Calculated properties

layered hexagonal GaN alloyed with Be and Ti (4.17% and 4.17% of the cation sublattice, respectively), flat layers imposed, relaxed lattice parameters and positions (zero stress), one Ga44Be2Ti2N48 SQS, no configurational averaging
functional: r²SCAN+rVV10
ECN of Ga: 3.5
average bond length of Ga: 1.933 angstrom
ECN of Be: 3.0
average bond length of Be: 1.738 angstrom
ECN of Ti: 3.8
average bond length of Ti: 1.940 angstrom

VSi2 (P6_222), freestanding 2.32 nm thick membrane with (0001) surface orientation, made, thickness of 11 atomic planes
functional: PBEsol on rescaled r²SCAN geometries
remark: not checked against measurements
excess energy with respect to bulk at 0 K: 0.160 eV atom⁻¹
effective surface energy γ_eff at 0 K (excess energy per nominal area): 2.39 J/m^2

hydroxyl-covered (0001) face of alpha-Al2O3 with 15.3 bridged OH groups/nm², band of the bend of OH bonded to two Al (the lower in wavenumber of 2 such; 2 modes per cell) at the reacting site before the step O-H* + Ru(EtCp)2 → O-Ru(EtCp)* + EtCpH, slab model with a cell area of 1.4 nm²
functional: r²SCAN+rVV10
remark: not checked against measurements; less sure, as it couples to atoms that were held
IR intensity per cell with the field normal to the surface: 2.6 km/mol

CuAu-type InGaAs2, Ag on the Ga site, total spin moment of 0 μB in the 0 charge state and 1 μB in the -1 charge state
functional: HISS + one-dimensional multiphonon theory with HSE06 coupling
remark: the spin is unsure; other routes probably dominate; depends on where the coupling is taken; such values missed their lab check badly, and real capture can be far faster
direct NMP hole capture cross section, 300 K, charge state -1: 8.7e-17 cm²

amorphous InGaZnO_x (In/Ga/Zn molar ratio 1/1/4), O atom (bonded to 4 Zn at 1.91 to 1.98 Å), sample 6, generated by quenching, no defect introduced
functional: r²SCAN with semicore states
remark: such values missed their lab check; a learned potential made the glass
nuclear quadrupole coupling constant C_Q of ¹⁷O: -3.02 MHz

freestanding (-111)-oriented monoclinic ZrO2 (P21/c) thin film with a thickness of 6 cation layers, 2 H2O adsorbed per face, 2 La for Zr and 1 O vacancy per 44 Å² cell, dopants in the second cation layer
functional: LDA on r²SCAN+rVV10 geometries
remark: not checked against measurements; sensitive to the arrangement of H
change in vacuum-level discontinuity on dopant incorporation (surface near the dopants minus remote surface): -0.42 eV

substrate-free (01-11) slab of 6 cation planes cut from hexagonal La2O3 (space group P-3m1), orientation referred to a 3.9 Å × 3.9 Å × 6.1 Å cell, 2×1 periodic cell, after adsorption of 3 NH3 per 55 Å² on each face
functional: r²SCAN+rVV10
remark: not checked against measurements; some molecules are loosely bound and turn easily; sensitive to the arrangement of H; the k-mesh can miss a band edge
electron affinity measured from the bulk EC to the mean of the two surface vacuum levels: 0.20 eV

Nb(CH3)3Cl2 adsorbed on Si-terminated NbSi2(10-12) precovered with 7.8 Cl per nm², 1.53 nm² cell
functional: rev-vdW-DF2
remark: the surface itself rearranges; an adsorbed state may be short-lived; the layer has a lower arrangement that the search missed
maximum Nb-C bond length within the adsorbate: 2.16 angstrom
Nb-Cl bond length of the adsorbed species: 2.33 angstrom

product complex of the gas-phase ligand exchange Co(tmeda)Cl2 + Al(CH3)3 → Co(tmeda)(CH3)Cl + Al(CH3)2Cl, quartet; tmeda: tetramethylethylenediamine
functional: ωB97X-D3(BJ)
distance between the Al and Cl atoms that become bonded in the reaction: 2.20 angstrom
Mayer bond index of the Al-Cl bond that the reaction creates: 0.82

cyclo[C(CHCH3)CHCHCHCH] adsorbed on Rh(100)
functional: RPBE//rev-vdW-DF2
remark: the same calculation in rev-vdW-DF2 missed its lab check
E_ads (negative if bound): -2.09 eV
formation energy with CH4(g) and H2(g) as reference states: 6.94 eV

amorphous In-Ga-O with In:Ga = 1:5, Ga atom (bonded to 4 O; 3.67 Å from the defect) at an O vacancy holding two H (charge 0; as two H on metals; the missing O was bonded to 3 Ga; nearest metals Ga at 1.9 Å, Ga at 1.9 Å, Ga at 2.1 Å, Ga at 3.1 Å and Ga at 3.6 Å)
functional: r2SCAN
remark: not checked against measurements; a learned potential made the glass; with the core hole its sign may differ
Ga 1s binding energy shift without final-state effects, relative to the Ga average in the defect-free film: 0.04 eV
Ga 1s binding energy shift without final-state effects, relative to the same atom in the absence of the defect: 0.03 eV

the aqueous oxidation of the Si-B bond of SiH2(OH)-BH3⁻ (a cluster model of boron-doped silicon) by peracetic acid with HF, 3 further explicit waters, etchant at 1 mol/L, its parts already together, one-step oxidation
functional: ωB97M-V/SMD//B3LYP-D4
remark: this method missed its lab check
electronic energy of the pre-reaction complex with respect to the separated reactants: -38.1 kJ mol⁻¹
electronic energy of the transition state relative to the separated reactants (Si-O forms, B-O forms, Si-B breaks and O-O breaks): 44.1 kJ/mol
relative electronic energy of the product complex (separated reactants set to zero): -543.6 kJ mol⁻¹

a-In2O3, O atom (bonded to 4 In; 3.36 Å from the defect) at interstitial H (charge -1; as H on metal; nearest metals In at 2.0 Å, In at 2.1 Å, In at 2.4 Å, In at 2.8 Å and In at 3.3 Å)
functional: r2SCAN
remark: not checked against measurements; a learned potential made the glass; usually not the lowest form at this charge; without the cell's charged background, about 0.2 eV higher per unit of positive charge; with the core hole its sign may differ
O 1s binding energy shift without final-state effects, relative to the O average in the defect-free film: 0.15 eV
O 1s binding energy shift without final-state effects, relative to the same atom in the absence of the defect: 0.00 eV

adsorbate-free Au(111) surface, ordered monolayer of the alkyne C8H6 (R-C≡CH → RCC* + ½ H2, R = phenyl)
functional: r²SCAN+rVV10 on rev-vdW-DF2 geometries
remark: not checked against measurements; without the herringbone reconstruction; a small difference, which magnifies errors
incremental reaction energy per added molecule (3.43 → 3.92 nm⁻², negative if exothermic): -0.1 eV
incremental reaction energy per added molecule (3.92 → 4.58 nm⁻², negative if exothermic): -0.6 eV

alpha-CaF2, Br on the F site
functional: r²SCAN with HSE06 band edges
remark: an unsure finite-size correction; a charge may not be stable; the host's gap may be too narrow
(2+/+) charge transition level above the VBM: 2.05 eV
(2+/+) charge transition level below the CBM: 7.40 eV

amorphous LaAlO3, one N2 molecule, at one cell's lowest site, centred 2.17 Å from the nearest atom of the undisturbed glass, closest contact N to O 2.69 Å, at rest
functional: r²SCAN+rVV10
remark: a learned potential made the glass; bonds of the glass change; counted from a lower form of the glass
net Bader charge on the molecule: -0.13 e
separation of the bonded atoms in the molecule: 1.116 angstrom
largest atomic displacement u_max (glass atoms only): 1.31 angstrom
deformation energy of the glass: 0.28 eV

the product complex of the gas-phase ligand exchange TaH2(CH3O)3 + SiH4 → TaH3(CH3O)2 + SiH3OCH3, singlet
functional: r²SCAN-D4//ωB97X-D3(BJ)
remark: not checked against measurements
298 K enthalpy referenced to the isolated reactants: 25.5 kJ mol⁻¹

bare Cu(111) slab, W atom (bonded to 4 N) of intact adsorbed W(NtBu)2(NMe2)2, surface coverage 0.67 nm⁻²
functional: PBEsol ΔSCF on r²SCAN+rVV10 geometries
remark: not checked against measurements; less sure for a transition metal in a compound
core-level W 4f7/2 binding-energy shift (relative to W bonded to 4 N in gaseous W(NtBu)2(NMe2)2, after adding the adsorbate-free surface's work function): 0.00 eV

zinc-blende SiGe, pair made of H at an interstitial site and Ga on the Si site, an ordered alloy, charge -1, spin 1/2, about Cs symmetry, nucleus: Si with 4 Ge at 2.38 to 2.40 Å, 8.23 Å from the atom with the most spin
functional: r²SCAN on HSE06 geometries
remark: this charge is never the stable one; probably depends on the cell's size
Voronoi spin population of the atom: 0.012 electrons

BN (F-43m), Cu on B's site, charge 0, spin 1, about C2v symmetry, nucleus: N with 4 B at 1.54 to 1.57 Å, 3.93 Å from the atom with the most spin, mean of 4 alike
functional: HSE06
isotropic ¹⁴N hfcc: 1.57 MHz
axial part b of the ¹⁴N hyperfine interaction (A∥ = a_iso + 2b): 0.50 MHz
e²Qq/h (¹⁴N): -0.27 MHz
asymmetry parameter of the electric-field-gradient (EFG) tensor: 0.11
Voronoi spin population of the atom: 0.014 electrons
s contribution to the site's PAW-sphere spin magnetisation: 0.001 electrons

(001)-oriented ferroelectric KNbO3 film (P4mm) sandwiched between short-circuited cobalt-terminated CoAl(001) electrodes, 16 cation planes thick, ending in NbO2 below and KO above, CsCl-type CoAl strained to fit the film, abrupt single-domain model, polarized toward the top interface, reached by spontaneous reversal from the opposite polarity, planes counted from the interface that the polarization points away from
functional: r²SCAN+rVV10
remark: not checked against measurements
out-of-plane polar cation–anion displacement δz in cation plane 13: 0.13 angstrom
out-of-plane polar cation–anion displacement δz in cation plane 14: 0.06 angstrom
out-of-plane polar cation–anion displacement δz in cation plane 15: 0.14 angstrom
out-of-plane polar cation–anion displacement δz in cation plane 16: -0.20 angstrom

Si(110)–SiO2 interface, Si atom (bonded to 1 O at 1.61 Å and 3 Si at 2.33 Å; bonded to the added O; 6.4 Å into the Si from the interface) at interstitial O (charge 0; 7.9 Å into the Si from the interface) in a stack
functional: PBEsol ΔSCF on HSE06 geometries
remark: atoms' shifts narrowly missed their lab check; one small model of the interface; the frozen core made Si's shifts 12% too large in test molecules
Si 2p binding energy shift with respect to the same atom without the defect: 0.51 eV
initial-state contribution to the Si 2p core-level shift relative to the same atom without the defect: 0.21 eV
Si 2p chemical shift due to final-state effects, relative to the same atom in the defect-free system: 0.30 eV

reaction AlCl* + H* → Al* + HCl* on Al/Cu-terminated θ-CuAl2(101)
functional: RPBE//rev-vdW-DF2
ΔE‡ from the separately adsorbed reactants: 1.77 eV

amorphous In-Zn oxide (In:Zn = 5:1), O atom (bonded to 3 In; 2.92 Å from the defect) at an O vacancy holding one H (charge +1; as H on metal; the missing O was bonded to 2 In and 2 Zn; nearest metals Zn at 1.9 Å, In at 2.2 Å, In at 2.3 Å, Zn at 2.7 Å and In at 3.8 Å)
functional: HSE06 on r²SCAN geometries
remark: such values missed their lab check; a learned potential made the glass
nuclear quadrupole coupling constant C_Q of ¹⁷O: 4.65 MHz

hydroxylated TiO2 (anatase) (001), 4.7 terminal OH/nm^2, reaction O-H* + SiH2(NEt2)2 → O-SiH2(NEt2)* + HNEt2 (first ligand exchange), 1.28 nm² simulation cell
functional: r²SCAN+rVV10
zero-point correction to ΔE_rxn, from the separated reactants to the separated products: 0.03 eV

NaCl-type GaN with 12.5% Li and 12.5% Ta substitution on the cation sublattice, relaxed lattice parameters and positions (zero stress), one Ga36Li6Ta6N48 SQS, no configurational averaging
functional: PBEsol
remark: not checked against measurements
unit-cell parameter a: 4.261 angstrom

Ga7AlAs8 (F-43m), C on the Ga site, ordered alloy, 4a site coordinated by 4 As at an average distance of 2.46 Å, under the growth conditions most favorable for this defect, Δμ_C = 0 eV and Δμ_Ga = -0.9 eV relative to the elemental phases
functional: r²SCAN with HSE06 band edges
remark: not checked against measurements
formation energy at the VBM for charge state +1: 3.29 eV
formation energy at the VBM for charge state 0: 4.28 eV
formation energy at the VBM for charge state -1: 5.54 eV
ΔHf (EF = E_VBM + Eg/2): 4.03 eV

the reaction Ir(hfac)(CO)2(g) + 8 O3(g) + 5/2 H2(g) → Ir(s) + 5 CO2(g) + 2 CO(g) + 8 O2(g) + 6 HF(g), hfac: hexafluoroacetylacetonate
functional: CCSD(T) with measured sublimation enthalpies
ΔH(298 K) of reaction: -32.43 eV

amorphous InGaZnO4 (cooled at 270 K/ps), O atom (neighbours Zn at 1.88 Å (which has 4 O), Zn at 1.97 Å (3 O), Zn at 1.98 Å (4 O), Zn at 2.05 Å (4 O); 2.69 Å from the defect) at an O vacancy holding one H (charge -1; as H on metal; the missing O was bonded to 1 In, 1 Ga and 2 Zn; nearest metals Ga at 1.7 Å, Zn at 1.9 Å, In at 2.1 Å, Zn at 2.2 Å and Zn at 3.4 Å)
functional: HSE06 ΔSCF on r²SCAN geometries
remark: not checked against measurements; a learned potential made the glass; metals trap two of the electrons, and in HSE06 such forms are almost never as stable as charge +1; without the cell's charged background, about 0.2 eV higher per unit of positive charge
O 1s chemical shift in binding energy, referenced to the average of all O sites in the defect-free film: -0.13 eV

zircon-type HfSiO4, pair made of a vacancy on the Si sublattice and P on the Si site, charge 0, spin 1/2, about C1 symmetry, nucleus: Hf with 8 O at 1.94 to 2.39 Å, 4.29 Å from the atom with the most spin
functional: HSE06
Voronoi spin population of the atom: 0.002 electrons
integrated d spin density inside the atomic PAW sphere: 0.003 electrons

monoclinic HfO2 (P21/c), Ta on Hf's site next to interstitial N, charge 0, on the O site with 3 Hf at 2.04 to 2.14 Å, atom: O with 1 N at 1.49 Å, 1 Ta at 2.02 Å and 2 Hf at 2.18 to 2.67 Å, part of the defect
functional: r2SCAN
O Bader charge q (ground state): -0.82 e

gas-phase dissociation BBr3(NHMe2) → BBr3 + HNMe2
functional: r²SCAN-D4//ωB97X-D3(BJ)
remark: not checked against measurements
BDE(0 K): 1.37 eV